Simulation summary

1. 4H-SiC, Rh on the C site, 4H polytype, quasi-cubic (k) C site, charge +1: DFT (PBEsol) (remark: from a small supercell, whose images affect the defect strongly) minimum principal value of the onsite force-constant tensor Φ_ii of the rhodium atom 18.8 eV/Å², on-site force constant of Rh along the intermediate principal axis 18.8 eV/Å², on-site IFC of Rh (stiffest axis) 24.6 eV/Å²
2. a-SiO₂ with an OH site density of 4.1 sites/nm², HfCl4 adsorbed on a full inhibitor layer of (3-aminopropyl)triethoxysilane (bound by APTES + H* → SiC7H18NO2* + C2H6O; 1.4 per nm²), 1.45 nm² cell: transition-state theory on r2SCAN+rVV10 (remark: not checked against measurements; one patch of a glass that a learned potential made; the slab has a lower form; with estimated vibrations) Arrhenius E_des for intact molecular desorption at 250 °C 0.88 eV, log10 of the frequency factor for molecular desorption in s⁻¹ at 250 °C 18.0, log10 k_des (k_des in s⁻¹) for desorption of the intact molecule at 150 °C 7.5, log10 k_des (k_des in s⁻¹) for desorption of the intact molecule at 250 °C 9.5, log10 k_des (k_des in s⁻¹) for desorption of the intact molecule at 350 °C 10.8
3. dissociative electron attachment to gas-phase MgCl(NH₂) yielding Mg(NH₂)⁻ + Cl: PBE0-D3(BJ)//ωB97X-D3(BJ) (remark: not checked against measurements) thermodynamic threshold energy at 0 K 3.72 eV
4. nitrogen incorporated in place of oxygen in an amorphous In-Ga-O network (In-to-Ga ratio of 1 to 2), at an O site originally bonded to Ga at 1.84 Å, Ga at 1.88 Å, In at 2.17 Å, Fermi level at the conduction band minimum, against ½N2 and ½O2: HISS (remark: a learned potential made the glass; not checked against measurements, and a related check on crystals missed; a single hole may be bound too weakly; one site in one model) formation energy of the defect in the 0 charge state 4.79 eV
5. β-Ga2O3 (C2/m), Fe migration by the interstitial mechanism, path: the lowest for long-range travel along one line, charge +3: DFT (PBEsol) (remark: a rival form or path lies close; the supercell may bias an open shell's anisotropy; not checked against measurements) biaxial strain sensitivity of the activation energy for migration, (001) plane, tension positive -32 meV/%, dE_m/dε (uniaxial stress ∥ [100], tensile ε > 0) -8 meV/%
6. AlN(10-10), with one F on each top Al and one H on each top N, surface N atom (bonded to H and 3 Al; 1.6 Å below the surface's top heavy atom; one of 6 alike): PBEsol ΔSCF on r2SCAN+rVV10 geometries (remark: its lab check passed, but had no case like this) N 1s binding energy (referenced to the vacuum level, calibrated to one measured line) 404.60 eV, N 1s relative binding energy (substrate line set to zero) 1.10 eV
7. splitting of chemisorbed HCO into adsorbed CO and a hydrogen adatom on Al-terminated RuAl(100): harmonic transition-state theory on optB88-vdW//rev-vdW-DF2 (remark: the same calculation in rev-vdW-DF2 missed its lab check on barriers) log10(k_f/s⁻¹) at 200 °C 7.2, log10(k_f/s⁻¹) at 300 °C 8.5, log10(k_f/s⁻¹) at 400 °C 9.4, lg(k_rev/s⁻¹) at 300 °C, site-normalised, unit coverages 10.3
8. bare TiN(100) versus amorphous SiO2 with 4.1 OH per nm², initial uptake of tricarbonyl(trimethylenemethane)ruthenium after the inhibitor acetylacetone (enol) (100 Pa; a full layer wherever it stays), precursor at 10 Pa: transition-state theory on rev-vdW-DF2//r2SCAN+rVV10 (no better than guessing on published processes) (remark: this method missed its lab check on sticking probabilities; first steps on ideal surfaces, not a film's selectivity; one patch of a glass that a learned potential made; the reference surface relaxed to a lower form; the slab has a lower form; this approach missed its lab check on selectivity; uptake on TiN(100) may be too low) log₁₀(r(TiN(100))/r(SiO₂)), T = 150 °C -35.8
9. wurtzite GaN with Sr on 12.5% of the cation sites and Zr on 12.5% of the cation sites, stress-free, one quasi-random Ga36Sr6Zr6N48 cell, single domain: r2SCAN meta-GGA (remark: not checked against measurements) stiffness tensor element c11 245 GPa, stiffness tensor element c12 118 GPa, stiffness tensor element c13 102 GPa, stiffness tensor element c33 250 GPa, stiffness tensor element c44 65 GPa
10. O-covered Cu(100) at a coverage of 7.9 O atoms/nm², starting from the clean surface, 1.01 nm² cell: r2SCAN+rVV10 (remark: from a provisional projection) mean ICOHP per O–Cu bond, added O with 4 Cu neighbours -2.16 eV, mean O-Cu bond order (ICOBI) for added O bonded to 4 Cu 0.27
11. amorphous InGaZnO4 of low density (4.75 g/cm³), O atom (bonded to 2 Ga and 1 Zn; 3.62 Å from the defect) at interstitial H (charge -1; as a hydroxyl; nearest metals Zn at 2.6 Å, Zn at 2.6 Å, In at 2.7 Å, Ga at 2.8 Å and Ga at 3.1 Å): LAK on r2SCAN geometries (remark: such values missed their lab check; a learned potential made the glass; metals trap two of the electrons, and in HSE06 such forms are almost never as stable as charge +1) ¹⁷O quadrupole coupling C_Q (eQV_zz/h) 4.58 MHz
12. Cu₂O(100) slab with 5.6 bridge-bonded OH per nm² (native Cu oxide model), reaction [C4H9S]* + Ru(EtCp)2 → EtCp* + [C4H9S]Ru(EtCp) (Ru(EtCp)2 = bis(ethylcyclopentadienyl)ruthenium) at a full inhibitor layer of butanethiol (bound by BuSH + OH* → C4H9S* + H2O; 5.6 per nm²), 1.43 nm² cell: optB88-vdW//r2SCAN+rVV10 (remark: not checked against measurements; a surface atom is drawn up, over an unknown barrier; an inhibitor lifts off the surface, over an unknown barrier; from a constrained structure, not a true saddle) transition-state energy relative to the separated reactants 5.46 eV
13. the reaction dmap* → CH3CHCH2N(CH3)CH3* + O* on Ni/Si-terminated NiSi(111), dmap: 1-dimethylamino-2-propoxide: optB88-vdW//rev-vdW-DF2 (remark: the same calculation in rev-vdW-DF2 missed its lab check; further bonds break past the saddle) activation energy from the adsorbed reactant 1.06 eV
14. van der Waals heterostructure of monolayer SnSe₂ on polar monolayer Ga₂Se₃ (α-In₂Se₃ structure), 1×1 on 1×1 cells, the polar layer strained to fit, the polar layer's dipole away from SnSe2, which lies on its sixfold side: rev-vdW-DF2 (remark: not checked against measurements) VBO (SnSe₂ − polar layer) 0.163 eV, top of the SnSe₂ valence band referred to the vacuum level under the polar layer -5.052 eV, CBO (SnSe₂ CBM minus polar-layer CBM) -0.023 eV, conduction band edge E_c of SnSe₂ with respect to the vacuum level beneath the polar layer -4.338 eV
15. a 4-atom Al cluster on Al(111), unreacted with the surface: r2SCAN+rVV10 (remark: this method missed its lab check) energy of the heaped or upright form less the flat-lying form 0.51 eV
16. O-site vacancy at the (010)-plane 180° domain wall in Pca2₁ orthorhombic Hf₀.₅Zr₀.₅O₂, with the tetragonal pattern kept and the polar layers in register, cations ordered in planes that alternate along c, at +1% biaxial strain across the polar axis, charge +2, defect at (0.25, 0.75, 0.25) of the non-polar parent's cell, 3-fold O site, one defect per 53 Å² of wall: HSE06 on r2SCAN+rVV10 geometries (remark: not checked against measurements; the periodic cell distorts the wall's potential step; uncorrected for its images' field, which can attract the wall) abs(ΔE) between the two domains 0.012 eV